Crystal & Space group & Functional & Result & observed \\
\hline
Ag2S & Cmcm & DFT-r2SCAN & electron density of states mass 0.52 m_e; effective density of conduction states at 300 K 9.3e+18 per cm³; distance to the next conduction band 0.12 eV; hole mass 0.62 m_e; hole density of states mass 3.2 m_e; effective density of valence states at 300 K 1.4e+20 per cm³ & Ag2S (α, monoclinic, P21/c): hole mass = 7.8 m_e (density-of-states) \\
Ti$_2$Al$_2$BaO$_8$ & No. 147 & DFT-r2SCAN & electron density of states mass 24 m_e; effective density of conduction states at 300 K 2.9e+21 per cm³; distance to the next conduction band 0.00 eV; hole mass 5.0 m_e; hole density of states mass 11 m_e; effective density of valence states at 300 K 8.9e+20 per cm³ & - \\
WYBaNaO$_6$ & No. 216 & DFT-r2SCAN & electron density of states mass 3.0 m_e; effective density of conduction states at 300 K 1.3e+20 per cm³; distance to the next conduction band 0.08 eV; hole mass 2.4 m_e; hole density of states mass 9.5 m_e; effective density of valence states at 300 K 7.4e+20 per cm³ & - \\
NbLi$_4$CsO$_5$ & No. 2 & DFT-r2SCAN & electron density of states mass 4.0 m_e; effective density of conduction states at 300 K 2e+20 per cm³; distance to the next conduction band 0.28 eV; hole mass 3.8 m_e; hole density of states mass 7.5 m_e; effective density of valence states at 300 K 5.2e+20 per cm³ & - \\
Pt$_3$ZnO$_6$ & No. 65 & DFT-r2SCAN & electron density of states mass 4.7 m_e; effective density of conduction states at 300 K 2.5e+20 per cm³; distance to the next conduction band 0.05 eV; hole mass 0.79 m_e; hole density of states mass 4.4 m_e; effective density of valence states at 300 K 2.3e+20 per cm³ & - \\
V$_2$SrO$_6$ & No. 62 & DFT-r2SCAN & electron density of states mass 15 m_e; effective density of conduction states at 300 K 1.4e+21 per cm³; distance to the next conduction band 0.00 eV; hole mass 9.1 m_e; hole density of states mass 13 m_e; effective density of valence states at 300 K 1.2e+21 per cm³ & - \\
K4RhSbCl12 & P4/mmm & r2SCAN+rVV10 & electron density of states mass 0.93 m_e; effective density of conduction states at 300 K 2.3e+19 per cm³; distance to the next conduction band 1.91 eV; hole mass 2.7 m_e; hole density of states mass 3.9 m_e; effective density of valence states at 300 K 1.9e+20 per cm³ & - \\
Hg$_2$RaF$_8$ & No. 97 & DFT-r2SCAN & electron density of states mass 36 m_e; effective density of conduction states at 300 K 5.3e+21 per cm³; distance to the next conduction band of its spin 0.00 eV; hole density of states mass 23 m_e; effective density of valence states at 300 K 2.8e+21 per cm³; distance to the next valence band of its spin 0.00 eV & - \\
Ce$_2$LaRb$_3$S$_6$ & No. 12 & r2SCAN+rVV10 & electron density of states mass 2.1 m_e; effective density of conduction states at 300 K 7.7e+19 per cm³; distance to the next conduction band of its spin 0.01 eV; distance to the conduction bottom of the other spin 0.10 eV; hole density of states mass 14 m_e; effective density of valence states at 300 K 1.3e+21 per cm³ & - \\
SmKSe$_2$ & No. 166 & r2SCAN+rVV10 & electron density of states mass 1.3 m_e; effective density of conduction states at 300 K 3.9e+19 per cm³; distance to the next conduction band 2.31 eV; hole mass 0.71 m_e; hole density of states mass 1.4 m_e; effective density of valence states at 300 K 4e+19 per cm³ & - \\
CaBiGaB2O7 & Cmm2 & DFT-r2SCAN & electron density of states mass 0.97 m_e; effective density of conduction states at 300 K 2.4e+19 per cm³; distance to the next conduction band 0.76 eV; hole mass 3.9 m_e; hole density of states mass 4.1 m_e; effective density of valence states at 300 K 2.1e+20 per cm³ & - \\
FeSr$_3$O$_4$F & No. 140 & r2SCAN+U & electron density of states mass 14 m_e; effective density of conduction states at 300 K 1.3e+21 per cm³; distance to the next conduction band of its spin 0.00 eV; hole mass 10 m_e; hole density of states mass 17 m_e; effective density of valence states at 300 K 1.8e+21 per cm³ & - \\